Calculated properties

formula, symmetry, system, theory, remark, result
rhombohedral ScZrN2, R-3m, "(11-20) slab, 11.2 Å film", GGA-PBEsol, -, WF 2.66 eV
hexagonal BaPd2Al9, P6/mmm, "neutral Al-on-Pd antisite defect (AlPd), 24-atom cell", TM, -, N(E) within ~0.4 eV of E_F 0.415 states/eV per atom
tetragonal TaRhNiZn, I-4m2, -, r²SCAN, "doubtful: the average over energy may be far from the value at the Fermi level itself, and can even change the other way", N(E) within ~0.4 eV of E_F 0.564 states/eV per atom
TaV5C4, -, "(100)-oriented film, about 12 Å thick (on the ordered crystal's own axes)", HISS+SOC, "doubtful: the run may have ended in a false, metastable or unconverged electronic or spin state", WF 4.23 eV
monoclinic BaSr3N2FBr, P2/m, -, HSE06, -, ρ 4.782 g/cm³; mean distance to the closest neighbouring atom 2.735 Å; a 6.779 Å; unit cell dimension b 3.908 Å; lattice constant c 14.00 Å; conventional-cell β 99.35 deg
rhombohedral Ti4MnSe8, R-3m, "substitutional Sb impurity at the Se site (SbSe) (3-fold site), 1 in 16", r²SCAN, -, N(E) within ~0.4 eV of E_F 0.487 states/eV per atom; spin polarization near the Fermi level -7.12 %; total spin magnetic moment of the cell 8.615 μ_B; maximum local spin moment 4.143 μ_B
cubic HfIr2Zn, Fm-3m, "substitutional Li impurity at the Zn site (LiZn), 1 in 8", HSE06, doubtful, N(E) within ~0.4 eV of E_F 0.134 states/eV per atom
tetragonal Y2Pd6B, P4/mmm, "neutral B vacancy (VB), 36-atom cell", GGA-PBEsol, -, N(E) within ~0.4 eV of E_F 0.255 states/eV per atom
CoNi2CuAl4, P4mm, "neutral Cu vacancy, 32-atom cell", LDA, -, N(E) within ~0.4 eV of E_F 0.423 states/eV per atom; spin polarization near the Fermi level 2.42 %; maximum local spin moment 0.333 μ_B
trigonal Na2TiF6 (sodium hexafluorotitanate), P-31m, -, r²SCAN, -, a 5.353 Å; lattice constant c 4.619 Å
orthorhombic Co4RhNiAl6, Imm2, -, GGA-PBEsol, -, volume per atom 11.7 Å^3/atom
triclinic Sc3Pd7, P-1, "substitutional Zn impurity at the Pd site (ZnPd) (site 4 of 4), 1 in 21", r²SCAN, -, N(E) within ~0.4 eV of E_F 0.299 states/eV per atom
TbTl3, Pm-3m, "(111) surface, 5.4 Å film", GGA-PBEsol, not the ground state, net magnetization 1.42 μB/atom
SrIr2As2, I4/mmm, "(100) surface, 4.0 Å film", LDA, -, WF 4.63 eV
tetragonal Ba2Ca2Ag4Te3SF4, I4mm, -, r²SCAN, -, average electron effective mass 0.31 m_0
triclinic double perovskite strontium magnesium molybdate, -, "substitutional H impurity at the O site (HO) (site 1 of 3), 1 in 24", HSE06, doubtful, total spin magnetic moment of the cell 1 μ_B